{"formula": "CaCuZnSn2", "sg": "I-4m2", "xc": "DFT-r2SCAN", "volume [Å³ per atom]": 22.2}
{"formula": "Al6Ir5Co", "sg": "No. 65", "xc": "DFT-r2SCAN", "volume [Å³ per atom]": 13.2}
{"formula": "Al2FeMn", "sg": "No. 47", "xc": "DFT-r2SCAN", "volume [Å³ per atom]": 13.2}
{"formula": "ZnFe4N", "sg": "No. 15", "xc": "DFT-r2SCAN", "volume [Å³ per atom]": 11.2}